DFT results

hydroxylated (0001) slab of hexagonal La2O3 bearing 10.0 OH per square nanometer of surface, reaction O-H* + AlCl3 → O-AlCl2* + HCl (first ligand exchange), slab model with a 1.20 nm² lateral cell; transition-state theory on ωB97M-V//r²SCAN+rVV10 (remark: r2SCAN+rVV10 missed its lab check on barriers; the products lie above the transition state; the saddle may be that of another motion); log10 of the rate constant in s⁻¹ from an intermediate at 100 °C: -3.2; log10 of the rate constant in s⁻¹ from an intermediate at 200 °C: 0.4; log10 of the rate constant in s⁻¹ from an intermediate at 300 °C: 2.7; log10 of the rate constant in s⁻¹ from an intermediate at 400 °C: 4.4
Si(001)-(2×1), bare except at the reaction site, reaction CH2CH(CH3)2* → H* + CH2C(CH3)2(g) (β-hydride elimination; the group's β H atom goes to a surface Si atom that is two bonds from its site) at the two atoms of one dimer (Si-CH2CH(CH3)2 and Si-H), slab model with a 2.36 nm² lateral cell; transition-state theory on r²SCAN+rVV10 (remark: not checked against measurements; a state with two lone dangling bonds may have a lower, spin-polarized form; the products lie above the transition state); base-10 logarithm of the barrier-crossing rate constant in s⁻¹ at 400 °C: 4.8; base-10 logarithm of the barrier-crossing rate constant in s⁻¹ at 600 °C: 6.8; base-10 logarithm of the barrier-crossing rate constant in s⁻¹ at 800 °C: 8.1; base-10 logarithm of the barrier-crossing rate constant in s⁻¹ at 1000 °C: 8.9
α-cristobalite SiO2(101) surface with a single-silanol density of 4.9 nm⁻², reaction O-GaMe2* → O-Ga(CH2)* + CH4 (hydrogen transfer between ligands; following O-H* + GaMe3 → O-GaMe2* + CH4; the grafted Ga is bonded to one O and one OH of the surface), slab model with a 1.63 nm² lateral cell; transition-state theory on RPBE//r²SCAN+rVV10 (remark: not checked against measurements; a lower path may exist); base-10 logarithm of the barrier-crossing rate constant in s⁻¹ at 100 °C: -32.5; base-10 logarithm of the barrier-crossing rate constant in s⁻¹ at 200 °C: -22.8; base-10 logarithm of the barrier-crossing rate constant in s⁻¹ at 300 °C: -16.5; base-10 logarithm of the barrier-crossing rate constant in s⁻¹ at 400 °C: -12.0
otherwise hydrogen-covered (0001) face of GaN subjected to +3.0% strain parallel to the surface, reaction CH3* + H* → CH4(g) (recombinative desorption) at two neighbouring top atoms (Ga-CH3 and Ga-H), H on 3 of every 4 surface atoms, 1.11 nm² slab cell; transition-state theory on r²SCAN+rVV10 (remark: this method missed its lab check on barriers); base-10 logarithm of the barrier-crossing rate constant in s⁻¹ at 700 °C: 0.1; base-10 logarithm of the barrier-crossing rate constant in s⁻¹ at 900 °C: 2.3; base-10 logarithm of the barrier-crossing rate constant in s⁻¹ at 1100 °C: 3.8
clean (110) surface of GaSb, reaction Al (adatom) + Ga (top layer) → Al (top layer) + Ga (adatom) (an adatom's exchange into the top layer), slab model with a 1.58 nm² lateral cell; transition-state theory on RPBE//r²SCAN+rVV10 (remark: not checked against measurements; its electronic state is in doubt); base-10 logarithm of the barrier-crossing rate constant in s⁻¹ at 400 °C: 8.7; base-10 logarithm of the barrier-crossing rate constant in s⁻¹ at 550 °C: 9.5; base-10 logarithm of the barrier-crossing rate constant in s⁻¹ at 700 °C: 10.1
Re(0001) with a terrace F coverage of 1.0 nm⁻², etch step *ReF5 + *F → ReF6(g) (the Re is an adatom, and takes F from the terrace), periodic surface cell, 1.05 nm² in area; transition-state theory on rev-vdW-DF2//r²SCAN+rVV10 (remark: not checked against measurements; a higher saddle may lie on the way; the products lie above the transition state); log10 of the first-order rate constant k (s⁻¹) for crossing the barrier at 25 °C: -4.8; log10 of the first-order rate constant k (s⁻¹) for crossing the barrier at 250 °C: 2.4; log10 of the first-order rate constant k (s⁻¹) for crossing the barrier at 600 °C: 6.3
a-HfO2 with 6.7 F/nm², etch step *HfF5 + *O + HF(g) + HF(g) → *HfF5-F + *O-H + HF(g) (HF splitting its H-F bond over HfF5 and O, with a second HF as the proton's relay), at a site where one Hf atom starts bonded to F at 1.89, F at 2.06, F at 2.09, F at 2.15, F at 2.16, O at 1.96 Å, 1.19 nm² cell; transition-state theory on RPBE//r²SCAN+rVV10 (remark: not checked against measurements; one patch of a glass that a learned potential made; one site of one small amorphous model; the barrier may be largely the molecule's release from another site; the products lie above the transition state; the surface is metastable, as it has a lower form); log10 of the first-order rate constant in s⁻¹ for reaction of the adsorbed reactant at 25 °C: 6.0; log10 of the first-order rate constant in s⁻¹ for reaction of the adsorbed reactant at 250 °C: 9.2; log10 of the first-order rate constant in s⁻¹ for reaction of the adsorbed reactant at 600 °C: 11.0
clean germanium (001) surface with a 2×1 reconstruction, reaction AsH2C(CH3)3(g) → AsHC(CH3)3* + H* (dissociative adsorption) at neighbouring atoms of two dimers in one row (bare Ge and bare Ge), slab model with a 2.56 nm² lateral cell; transition-state theory on r²SCAN+rVV10 (remark: this method missed its lab check on barriers); log₁₀ of the first-order rate constant for reaction from the adsorbed state, in s⁻¹, at 300 °C: 8.3; log₁₀ of the first-order rate constant for reaction from the adsorbed state, in s⁻¹, at 400 °C: 9.0; log₁₀ of the first-order rate constant for reaction from the adsorbed state, in s⁻¹, at 500 °C: 9.5